Computed values

1. Sr₂Pd₃InGa₄ (space group P-4m2): r2SCAN permittivity at 633 nm (ε1) -9.9, permittivity at 633 nm (ε2) 11
2. Li₃Mn₂HfSe₆ (space group C2/m): r2SCAN site moments (Mn) 4.23 μB, site moments (Hf) 0.04 μB